| Formula | System | Theory | Result |
|---|---|---|---|
| intermediate in the aqueous oxidation of the Ge-Si bond of GeH2(OH)-SiH3 (a cluster model of SiGe) by H2O2 with HF | 3 further explicit waters, etchant at 1 mol/L, its parts already together, multistep oxidation; at this point: with the bond whole | B3LYP-D4/C-PCM | Ge–Si(leaving group) distance 2.708 Å |
| the second intermediate in the aqueous cleavage of the Ge-Si bond of Ge(SiH3)(OH)F-SiH3 (a cluster model of SiGe) by F⁻ | 3 further explicit waters, etchant at 1 mol/L, associative path; at this point: with the bond broken and a new group on the center | B3LYP-D4/C-PCM | Ge–Si(leaving group) distance 4.438 Å |
| the intermediate in the aqueous oxidation of the Ge-Si bond of GeH2(SiH3)-SiH3 (a cluster model of SiGe) by H2O2 | 1 further explicit water, etchant at 1 mol/L, multistep oxidation; at this point: with the bond whole | B3LYP-D4/C-PCM | Ge–Si(leaving group) distance 2.405 Å |
| transition state 3 of the GeH2(OH)-SiH3 + NH2O⁻ reaction in water (Ge–Si scission pathway, cluster model of SiGe) | 3 further explicit waters, etchant at 1 mol/L, associative path; at this point: H transfer | B3LYP-D4/C-PCM | Ge–Si(leaving group) distance 4.157 Å; magnitude of the imaginary vibrational frequency 1131 1/cm |
| sixth transition state in the aqueous oxidation of the Ge-Si bond of Ge(OH)3-SiH3 (a cluster model of SiGe) by peracetic acid with HF | 3 further explicit waters, etchant at 1 mol/L, its parts already together, multistep oxidation; at this point: H transfer | B3LYP-D4/C-PCM | Ge–Si(leaving group) distance 6.282 Å; magnitude of the imaginary vibrational frequency 238 1/cm |